Q: What does SCAN give for a nanosheet of GeSb2Te4 (remark: doubtful)?
A: The ionization potential is 4.7 eV.

Q: What does PBEsol give for GaAl7As8 [P-4m2] (+2% biaxial strain in the (001) plane)?
A: The lowest optical phonon at the zone centre (negative if imaginary) is 79.62 cm⁻¹.

Task: estimate the PET-MAD-S 1.6 (machine-learned potential) result for CaPb2PSb [P3m1].
Answer: shear modulus (Hill average) 9.40 GPa, Young's modulus (Hill average) 25.38 GPa, elastic constant C11 62.16 GPa, elastic constant C12 21.38 GPa, elastic constant C13 15.23 GPa and elastic constant C33 35.85 GPa

Task: estimate the MACE-MPA-0 (machine-learned potential) result for Ba3HfTi2O9 [Cm] (-1.5% biaxial strain in the (001) plane).
Answer: volume 14 Å³/atom

Q: What does PBE give for Al5GaAs4Sb2 [P1]?
A: The lattice constant a is 7.221 Å, the lattice constant b is 7.224 Å, the lattice constant c is 7.224 Å, the density is 4.034 g/cm³, the mean distance to the nearest neighbour is 2.516 Å and the shortest distance from As to its first shell of neighbours is 2.485 Å.

Task: estimate the PBEsol result for BaCaTi2O6 [P4/mmm] (-1% uniaxial strain along [001]).
Answer: volume 12 Å³/atom

Q: What does PBE+D3(BJ) give for fluorite-type SrF2 (remark: doubtful)?
A: The hole mass (harmonic mean over directions) is 2.264 m_e.

Task: estimate the PBE result for hexagonal WC (-4.5% biaxial strain in the (0001) plane, other dimensions held).
Answer: density of states within about 0.2 eV of the Fermi level 0.126 states/eV per atom, energy relative to the unstrained cell 140.3 meV/atom and mean in-plane stress, positive in tension -52.78 GPa